Calculated properties

| Formula | Space group | Method | Result | measured |
|---|---|---|---|---|
| BaSnS2 (barium tin sulfide) | Pnma, No. 62 | r2SCAN+rVV10 shifted to the HSE06 gap | long-wavelength refractive index 2.53; clamped-ion dielectric permittivity ε(∞) 6.38; n(589 nm) 2.92; static electronic birefringence 0.060; optical birefringence at 589 nm 0.105; direct-transition absorption onset at α = 1 × 10⁴ cm⁻¹ 2.04 eV | - |
| monoclinic NiP2 | - | r2SCAN shifted to the HSE06 gap | long-wavelength refractive index 3.98; clamped-ion dielectric permittivity ε(∞) 15.8; n(589 nm) 4.30; static electronic birefringence 0.481; optical birefringence at 589 nm 0.717; direct-transition absorption onset at α = 1 × 10⁴ cm⁻¹ 1.50 eV | - |
| BeO (beryllium oxide) | I4/m, No. 87 | r2SCAN shifted to the HSE06 gap | long-wavelength refractive index 1.61; clamped-ion dielectric permittivity ε(∞) 2.58; n(589 nm) 1.62; static electronic birefringence 0.000; optical birefringence at 589 nm 0.000; Abbe's number 100 | BeO (P63mc): electronic permittivity = 3 (optical dielectric constant), size of the birefringence = 0.014 (single crystal); BeO (hexagonal, P63mc): refractive index = 1.72 (at 589 nm) |
| Sn2SBrCl | P2/c, No. 13 | r2SCAN+rVV10 shifted to the HSE06 gap | long-wavelength refractive index 2.61; clamped-ion dielectric permittivity ε(∞) 6.81; n(589 nm) 2.96; static electronic birefringence 0.224; optical birefringence at 589 nm 0.395; direct-transition absorption onset at α = 1 × 10⁴ cm⁻¹ 1.85 eV | - |
| BaSe2S | P-42_1m, No. 113 | r2SCAN+rVV10 shifted to the HSE06 gap | long-wavelength refractive index 2.55; clamped-ion dielectric permittivity ε(∞) 6.50; n(589 nm) 2.81; static electronic birefringence 0.171; optical birefringence at 589 nm 0.283; direct-transition absorption onset at α = 1 × 10⁴ cm⁻¹ 2.21 eV | - |
| Ag3RhF6 | P21/c | r2SCAN shifted to the HSE06 gap | long-wavelength refractive index 1.82; clamped-ion dielectric permittivity ε(∞) 3.31; n(589 nm) 1.87; static electronic birefringence 0.030; optical birefringence at 589 nm 0.039; Abbe's number 23 | - |
| CaPtO3 (calcium platinum oxide) | R-3, No. 148 | r2SCAN shifted to the HSE06 gap | long-wavelength refractive index 2.24; clamped-ion dielectric permittivity ε(∞) 5.01; n(589 nm) 2.33; static electronic birefringence 0.177; optical birefringence at 589 nm 0.206; Abbe's number 18 | - |
| KScHBP2O9 | P-1 | r2SCAN shifted to the HSE06 gap | long-wavelength refractive index 1.60; clamped-ion dielectric permittivity ε(∞) 2.55; n(589 nm) 1.61; static electronic birefringence 0.017; optical birefringence at 589 nm 0.019; Abbe's number 72 | - |
| Mn4OF6 | P4_2/nmc, No. 137 | r2SCAN+U shifted to the HSE06 gap | long-wavelength refractive index 1.61; clamped-ion dielectric permittivity ε(∞) 2.61; n(589 nm) 1.63; static electronic birefringence 0.011; optical birefringence at 589 nm 0.012; Abbe's number 50 | - |
| γ-BaAlF5 | - | r2SCAN shifted to the HSE06 gap | long-wavelength refractive index 1.47; clamped-ion dielectric permittivity ε(∞) 2.17; n(589 nm) 1.48; static electronic birefringence 0.004; optical birefringence at 589 nm 0.004; Abbe's number 110 | - |
| K2PbHgF6 | P4mm | r2SCAN shifted to the HSE06 gap | long-wavelength refractive index 1.60; clamped-ion dielectric permittivity ε(∞) 2.55; n(589 nm) 1.63; static electronic birefringence 0.006; optical birefringence at 589 nm 0.011; Abbe's number 25 | - |
| MgP6N12H4 | Cmce | r2SCAN shifted to the HSE06 gap | long-wavelength refractive index 1.93; clamped-ion dielectric permittivity ε(∞) 3.71; n(589 nm) 1.95; static electronic birefringence 0.040; optical birefringence at 589 nm 0.046; Abbe's number 51 | - |